Calculated properties

MACE-MPA-0 (machine-learned potential) run on AlIrRuTi [F4̄3m], (110) surface, 12.8-Å-thick slab finished: specific surface energy = 2.37 J/m²
BEEF-vdW run on AgPtY [Cmcm], (010) surface, 14.3-Å-thick slab (remark: doubtful: it includes the strain energy of another functional's geometry) finished: specific surface energy = 1.51 J/m²
r2SCAN meta-GGA run on ordered KPbAs₀.₅Sb₀.₅ [P3m1], (112̄0) surface, 6.6-Å-thick slab finished: specific surface energy = 0.34 J/m²
PET-OMat-S (machine-learned potential) run on DyRbO₂ [R3̄m], (112̄0) surface, 3.5-Å-thick slab finished: specific surface energy = 0.66 J/m²
SevenNet-0 (machine-learned potential) run on ordered Cd₀.₅Zn₀.₅Se₀.₇₅Te₀.₂₅ [R3m], (112̄0) surface, 8.4-Å-thick slab finished: specific surface energy = 0.23 J/m²
HSE06 hybrid DFT run on In₂Cu₂Sb [C2/m], (100) surface, 12.9-Å-thick slab (remark: doubtful: it includes the strain energy of another functional's geometry) finished: specific surface energy = 0.48 J/m²
r2SCAN+D3(BJ)-ATM run on ordered LaIn₀.₅Ga₀.₅ [Fm3̄m], (110) surface, 8.1-Å-thick slab finished: specific surface energy = 1.02 J/m²
EAM (force field) run on Ni₂Pt₃Co [C2/m], (100) surface, 6.5-Å-thick slab finished: specific surface energy = 2.36 J/m²
GGA-PBEsol run on ordered Zr₀.₅Ti₀.₅As [P3̄m1], (112̄0) surface, 9.2-Å-thick slab finished: specific surface energy = 1.63 J/m²
MACE-MPA-0 (machine-learned potential) run on Al₂Ge₂O₇ [P2₁/c], (010) surface, 4.8-Å-thick slab finished: specific surface energy = 0.62 J/m²
r2SCAN+SOC run on Zn₃Cu₂Nb [P4/mmm], (110) surface, 4.0-Å-thick slab (remark: doubtful: it includes the strain energy of another functional's geometry) finished: specific surface energy = 1.56 J/m²
EAM (force field) run on ZrPd5Ag2 [I4/mmm], (100) surface, 8.1 Å film finished: specific surface energy = 1.48 J/m²
r2SCAN meta-GGA run on Pd₄Pt [I4/m], (110) surface, 8.7-Å-thick slab finished: specific surface energy = 1.83 J/m²
r2SCAN+SOC run on Nb2ZnAl3 [P63/mmc], (10-10) surface, 13.3 Å film finished: specific surface energy = 2.01 J/m²
HSE06 hybrid DFT run on PtFe₄ [I4/m], (110) surface, 9.2-Å-thick slab (remark: doubtful: it includes the strain energy of another functional's geometry) finished: specific surface energy = 2.18 J/m²
PET-OMat-S (machine-learned potential) run on FeCo8 [I4/mmm], (100) surface, 14.8 Å film finished: specific surface energy = 2.55 J/m²